Computed values

Formula & System & Method & Remark & Work function after adsorption [eV] \\
\hline
bare CoSi2(111), ending in a Si-Co-Si trilayer & reacted HfI4 (split into HfI3 (on Co and Si) and I (on Co and Si)), coverage 0.91 per nm² & r2SCAN on r2SCAN+rVV10 geometries & other products may be lower & 5.02 \\